Calculated properties

N adatom defect on a suspended 1T-SnS2 monolayer
functional: rev-vdW-DF2
remark: a further charge may be stable
favored charge state with the Fermi energy at the gap centre: 0.00 e

intralayer Ti interstitial in free-standing monolayer 2H-MoTe2
functional: hybrid DFT (HSE06)
favored charge state with the Fermi energy at the gap centre: 0.00 e
maximum stable defect charge q_max: 0.00 e
lowest stable charge state: -1 e

substitutional defect Zr_Mo in an unsupported 2H-MoS2 sheet one monolayer thick
functional: dielectric-dependent range-separated hybrid r2SCAN
favored charge state with the Fermi energy at the gap centre: -1 e
maximum stable defect charge q_max: 1 e
lowest stable charge state: -2 e

substitutional defect Sn_Se in an unsupported 2H-WSe2 sheet one monolayer thick
functional: r2SCAN+rVV10
favored charge state with the Fermi energy at the gap centre: 0.00 e